Simulation summary

According to DFT (PBEsol), Tl3BiSe3 in R3m has an enthalpy of formation of -0.31 eV atom⁻¹. According to DFT (PBEsol), Zn6S5Te in Cm (+2% uniaxial strain along [010], other dimensions held) has a minimum optical phonon frequency ω_min at the Γ point (imaginary modes negative) of 46.74 cm-1. At the rVV10 level, La4Pd2Zn2BC in I4/mmm (-1.2% uniaxial strain along [100]) shows a density of electronic states g(E) within roughly 0.2 eV on either side of the Fermi level of 0.669 states/eV per atom. At the hybrid DFT (HSE06) level, BeZnSe2 in Pmc21, No. 26 shows an enthalpy of formation of -0.88 eV atom⁻¹. At the DFT (PBEsol) level, Zr2As in P-62m, No. 189 (keeping the Ti2As lattice) shows a phonon-limited in-plane resistivity ρab at 300 K of 85.08 micro-ohm cm, a c-axis resistivity due to electron-phonon scattering at 300 K of 117.7 micro-ohm cm, an electron-phonon coupling parameter of 0.798 and a conduction-electron mean free path at 300 K of 3.358 nm. At the EV93 level, Li2Tl2STe3 in C2, No. 5 shows an orientationally averaged effective hole mass (harmonic average) of 0.340 m₀. According to optB88-vdW, tetragonal rutile tin dioxide (+2.4% strain applied along the [100] axis) has a strain energy per atom of 2.458 meV/atom and a σ (uniaxial, tension positive) of 2.599 GPa. According to DFT (PBEsol), MgSn8 in I4/mmm has a volume per atom of 25.8 Å3/atom.